Computed values

When electrons in HfZnN₂ (I4₁/amd) is calculated with HSE06 + spin-orbit coupling, the absolute Seebeck coefficient S(T = 300 K) at doping level N = 1e+18 cm⁻³ is -401 μV/K, the absolute Seebeck coefficient S(T = 300 K) at doping level N = 1e+19 cm⁻³ is -212 μV/K and the absolute Seebeck coefficient S(T = 300 K) at doping level N = 1e+20 cm⁻³ is -79 μV/K.
We ran HSE06 + spin-orbit coupling on holes in TiAgLaO₄ (P4/nmm) and found that its absolute Seebeck coefficient S(T = 300 K) at doping level N = 1e+18 cm⁻³ is 684 μV/K, its absolute Seebeck coefficient S(T = 300 K) at doping level N = 1e+19 cm⁻³ is 485 μV/K, its absolute Seebeck coefficient S(T = 300 K) at doping level N = 1e+20 cm⁻³ is 289 μV/K and its absolute Seebeck coefficient S(T = 300 K) at doping level N = 1e+21 cm⁻³ is 124 μV/K.
We ran HSE06 + spin-orbit coupling on electrons in Re₂SbO₆ (C2/c) and found that its absolute Seebeck coefficient S(T = 300 K) at doping level N = 1e+18 cm⁻³ is -5 μV/K, its absolute Seebeck coefficient S(T = 300 K) at doping level N = 1e+19 cm⁻³ is -5 μV/K, its absolute Seebeck coefficient S(T = 300 K) at doping level N = 1e+20 cm⁻³ is -6 μV/K and its absolute Seebeck coefficient S(T = 300 K) at doping level N = 1e+21 cm⁻³ is -6 μV/K.
We ran HSE06 + spin-orbit coupling on electrons in monoclinic SnK₂Cl₆ and found that its absolute Seebeck coefficient S(T = 300 K) at doping level N = 1e+21 cm⁻³ is -21 μV/K.
We ran r2SCAN + spin-orbit coupling on electrons in orthorhombic NiTa₂Se₅ (remark: The undoped crystal's own electrons and holes change the coefficient by 10 μV/K or more up to 10²⁰ per cm³ at 300 K, up to 10²¹ at 600 K and up to 10²¹ at 900 K, and the second set's often at heavier doping and lower temperature too. Those values hang on the overlap, and on giving electrons and holes the same relaxation time. r2SCAN can close a real gap) and found that its absolute Seebeck coefficient S(T = 300 K) at doping level N = 1e+18 cm⁻³ is -2 μV/K and its absolute Seebeck coefficient S(T = 300 K) at doping level N = 1e+19 cm⁻³ is -4 μV/K.
We ran HSE06 + spin-orbit coupling on holes in SrLu2O4 (Cmcm) and found that its absolute Seebeck coefficient S(T = 300 K) at doping level N = 1e+18 cm⁻³ is 658 μV/K, its absolute Seebeck coefficient S(T = 300 K) at doping level N = 1e+19 cm⁻³ is 460 μV/K, its absolute Seebeck coefficient S(T = 300 K) at doping level N = 1e+20 cm⁻³ is 265 μV/K and its absolute Seebeck coefficient S(T = 300 K) at doping level N = 1e+21 cm⁻³ is 97 μV/K.
When holes in Ba4Sn2O (P21/m) is calculated with r2SCAN + spin-orbit coupling (remark: The undoped crystal's own electrons and holes change the coefficient by 10 μV/K or more up to 10²⁰ per cm³ at 300 K, up to 10²⁰ at 600 K and up to 10²⁰ at 900 K, and the second set's often at heavier doping and lower temperature too. Those values, of which some even have their sign reversed, hang on the overlap, and on giving electrons and holes the same relaxation time. r2SCAN can close a real gap. HSE06 gives these bands no gap), the absolute Seebeck coefficient S(T = 300 K) at doping level N = 1e+19 cm⁻³ is -9 μV/K.
When electrons in 6H-ZnSe is calculated with HSE06 + spin-orbit coupling, the absolute Seebeck coefficient S(T = 300 K) at doping level N = 1e+20 cm⁻³ is -23 μV/K.
When electrons in GaLaOS₂ (Pbcm) is calculated with r2SCAN + spin-orbit coupling, the absolute Seebeck coefficient S(T = 300 K) at doping level N = 1e+21 cm⁻³ is -26 μV/K.
We ran HSE06 + spin-orbit coupling on electrons in AlMnSi (Pnma) and found that its absolute Seebeck coefficient S(T = 300 K) at doping level N = 1e+18 cm⁻³ is -552 μV/K, its absolute Seebeck coefficient S(T = 300 K) at doping level N = 1e+19 cm⁻³ is -355 μV/K, its absolute Seebeck coefficient S(T = 300 K) at doping level N = 1e+20 cm⁻³ is -175 μV/K and its absolute Seebeck coefficient S(T = 300 K) at doping level N = 1e+21 cm⁻³ is -87 μV/K.
When holes in PdSrBaO₃ (C2/m) is calculated with HSE06 + spin-orbit coupling, the absolute Seebeck coefficient S(T = 300 K) at doping level N = 1e+18 cm⁻³ is 712 μV/K, the absolute Seebeck coefficient S(T = 300 K) at doping level N = 1e+19 cm⁻³ is 514 μV/K, the absolute Seebeck coefficient S(T = 300 K) at doping level N = 1e+20 cm⁻³ is 318 μV/K and the absolute Seebeck coefficient S(T = 300 K) at doping level N = 1e+21 cm⁻³ is 134 μV/K.
We ran r2SCAN + spin-orbit coupling on electrons in NiNbTe₅ (Cmcm) (remark: The undoped crystal's own electrons and holes change the coefficient by 10 μV/K or more up to 10²⁰ per cm³ at 300 K, up to 10²⁰ at 600 K and up to 10²¹ at 900 K, and the second set's often at heavier doping and lower temperature too. Those values hang on the overlap, and on giving electrons and holes the same relaxation time. r2SCAN can close a real gap. HSE06 gives these bands no gap) and found that its absolute Seebeck coefficient S(T = 300 K) at doping level N = 1e+18 cm⁻³ is -1 μV/K, its absolute Seebeck coefficient S(T = 300 K) at doping level N = 1e+19 cm⁻³ is -1 μV/K and its absolute Seebeck coefficient S(T = 300 K) at doping level N = 1e+21 cm⁻³ is 1 μV/K.
We ran r2SCAN + spin-orbit coupling on electrons in Nb2PdSe2S4 (C2/m) (remark: The undoped crystal's own electrons and holes change the coefficient by 10 μV/K or more up to 10²¹ per cm³ at 300 K, up to 10²¹ at 600 K and up to 10²¹ at 900 K, and the second set's often at heavier doping and lower temperature too. Those values hang on the overlap, and on giving electrons and holes the same relaxation time. r2SCAN can close a real gap) and found that its absolute Seebeck coefficient S(T = 300 K) at doping level N = 1e+18 cm⁻³ is -6 μV/K.
We ran r2SCAN + spin-orbit coupling on holes in Ba2ZnS3 (Pnma) and found that its absolute Seebeck coefficient S(T = 300 K) at doping level N = 1e+21 cm⁻³ is 50 μV/K.
We ran HSE06 + spin-orbit coupling on electrons in Bi₂Ba₅O₁₀ (Cc) and found that its absolute Seebeck coefficient S(T = 300 K) at doping level N = 1e+21 cm⁻³ is -8 μV/K.
When electrons in AlAuSe₂ (P4₂/m) is calculated with HSE06 + spin-orbit coupling, the absolute Seebeck coefficient S(T = 300 K) at doping level N = 1e+18 cm⁻³ is -556 μV/K, the absolute Seebeck coefficient S(T = 300 K) at doping level N = 1e+19 cm⁻³ is -360 μV/K, the absolute Seebeck coefficient S(T = 300 K) at doping level N = 1e+20 cm⁻³ is -179 μV/K and the absolute Seebeck coefficient S(T = 300 K) at doping level N = 1e+21 cm⁻³ is -60 μV/K.